Formula; Space group; Theory; Result
I₃RhTe₆; R3̄c; r2SCAN+rVV10; "m*_DOS (electrons) 0.72 m_0; effective DOS Nc (T = 300 K) 1.5e+19 per cm³; spacing of the two lowest CBs 0.33 eV; hole mass 0.52 m_0; mdh* 2.6 m_0; effective density of states for holes at T = 300 K 1.1e+20 per cm³"
GdH₆Ir; R3̄m; r2SCAN shifted to the HSE06 gap; "real part of the refractive index at 589 nm with the electric field perpendicular to c 2.62; refractive index for 589 nm light polarised parallel to the c-axis 2.69"
Ca₃Fe₂N₄; Imm2; DFT (r2SCAN); "elastic constant C44 31.7 GPa; elastic constant C55 20.9 GPa; elastic constant C66 33.8 GPa"
BaCeCs₂Se₄; P2/m; r2SCAN+rVV10; "m*_DOS (electrons) 19 m_0; effective DOS Nc (T = 300 K) 2.1e+21 per cm³; spacing of the two lowest CBs 0.00 eV; hole mass 0.96 m_0; mdh* 0.92 m_0; effective density of states for holes at T = 300 K 2.2e+19 per cm³"
KRbTe; Pnma; r2SCAN+rVV10 shifted to the HSE06 gap; "index of refraction for a-polarized light (589 nm) 2.11; refractive index nb at 589 nm 2.10; refractive index for 589 nm light polarised parallel to the c-axis 2.12"
BaFeO₆Pu; P3̄1c; r2SCAN+U; "Bader partial charge averaged over Ba sites 1.71 e; Bader partial charge averaged over Fe sites 1.92 e; Bader partial charge averaged over Pu sites 2.74 e; Bader partial charge averaged over O sites -1.06 e"
In₂Pd₅Zn; Pbam; DFT (r2SCAN); "ε1 at 633 nm -11; imaginary part of the dielectric constant at a wavelength of 633 nm 16"
YCoFeO5; P21/c; r2SCAN+U; calculated electronic band gap 1.02 eV
Ge₂Mn₂U; I4/mmm; DFT (r2SCAN); "Ge quadrupolar coupling magnitude 46.4 MHz; highest Ge NQR frequency 7.72 MHz"
AuCoLa₂; R3̄m; DFT (r2SCAN); "CIE 1976 lightness 84; redness (a*) -3; CIE 1976 b* coordinate 2; C* 4"
C₅H₉N₃; P2₁/c; r2SCAN+rVV10; "hole mass along an axis tilted 14° from [101̄] 4.0 m_0; effective hole mass parallel to b 4.3 m_0; hole mass along an axis tilted 11° from [101] 14 m_0"
VFe4Au; F-43m; DFT (r2SCAN); "absorption cross section per particle volume (C_abs/V) for a small sphere immersed in water, 400 to 700 nm 13 μm²/μm³; absorption cross section per particle volume (C_abs/V) for a small sphere immersed in water, 700 to 1350 nm 4.0 μm²/μm³"
Bi₆Ca₅Sr; P2/m; r2SCAN+rVV10; calculated electronic band gap 0.00 eV
GaRhRuTi; F4̄3m; DFT (r2SCAN); "reflectivity at 450 nm 53 %; reflectivity at 550 nm 51 %; reflectivity at 633 nm 53 %; reflectivity at 650 nm 53 %"
CoCrS₃; P2₁/m; DFT (r2SCAN); net magnetization 0.43 T
O₆RuSr₂Tl; C2/m; DFT (r2SCAN); "electron effective mass me* at 13° from a 0.45 m_0; electron effective mass along [010] 0.54 m_0; electron effective mass along a direction 13° from the reciprocal axis c* 0.65 m_0"